First-principles data

Ni2ZnPb [Fm-3m] was studied in DFT (PBEsol), where its bulk modulus equals 130 GPa.
Li5PS4Cl2 [Amm2] was studied in DFT (PBE), where its computed band gap equals 2.7 eV.
WMoS2Te2 [P-6m2] (-1% uniaxial deformation along [0001]) was studied in PET-OMAD-S+D3(BJ) (machine-learned potential) (remark: without LO-TO splitting), where its top optical phonon equals 426 cm⁻¹.
HfNiGe [F-43m] ((001)-plane biaxial strain: -2%) was studied in HSE06 hybrid DFT, where its computed band gap equals 0.7 eV.
ScGaO3 [R3c] was studied in r2SCAN meta-GGA, where its computed smallest direct gap equals 4.237 eV.
Within LAK, ζ′-Au5Sn ((0001)-plane biaxial strain: -0.75%) is found to have a density of states within about 0.2 eV of the Fermi level of 0.246 states/eV per atom.
A nanosheet of InGaSe2 was studied in MS2 (remark: doubtful), where its electron affinity equals 4.2 eV.
Within DFT (PBEsol), cadmium tin phosphide [P-4m2] (at p = 2 GPa) (remark: without LO-TO splitting) is found to have a top optical phonon of 329 cm⁻¹.
GaAlP2 [R3m] (-2.25% biaxial strain in the (11-20) plane) was studied in PET-MAD-S 1.6 (machine-learned potential), where its energy relative to the unstrained cell equals 11.15 meV/atom and its mean in-plane stress, positive in tension equals -4.054 GPa.
Within DFT (PBE), Cd3ZnS4 [P3m1] (+2.4% biaxial strain in the (0001) plane) is found to have a hole mass (harmonic mean over directions) of 0.339 m_e, an energy relative to the unstrained cell of 8.004 meV/atom and a mean in-plane stress, positive in tension of 2.088 GPa.
A sheet of CdZnCl4 (+2.4% biaxial strain in its plane) was studied in DFT-LDA, where its electron affinity equals 4.1 eV.
inverse perovskite Sc3AlN was studied in PET-OMat-S (machine-learned potential), where its bulk modulus equals 107 GPa.